DFT results

* bare a-InGaZnO4, surface Zn atom (bonded to 3 O, and to N of the adsorbate; 1.7 Å below the adsorbate-free surface's top heavy atom) beside intact adsorbed N2O, coverage 0.86 per nm²: r2SCAN ΔSCF on r2SCAN+rVV10 geometries (remark: its lab check passed, but had no case like this; one small patch, and a learned potential made the glass; its calibration, in a metal, may not carry over) EB(Zn 2p3/2) (adsorbate-free surface E_vac = 0, calibrated to one experimental line) 1027.85 eV
* hydroxyl-terminated wurtzite ZnO(0001) with bridging OH at a surface density of 5.6 nm⁻², Zn atom (in C2H5Zn; bonded to C, and to 2 O of the surface) of the adsorbed product of the step O-H* + ZnEt2 → O-ZnEt* + C2H6, coverage 0.92 per nm²: r2SCAN ΔSCF on r2SCAN+rVV10 geometries (remark: its lab check passed, but had no case like this; the slab has an unscreened polarization field; the slab's own field lowers the top's lines by roughly 0.2 eV against the substrate's; its calibration, in a metal, may not carry over; the product may have lower forms) EB(Zn 2p3/2) (adsorbate-free surface E_vac = 0, calibrated to one experimental line) 1024.80 eV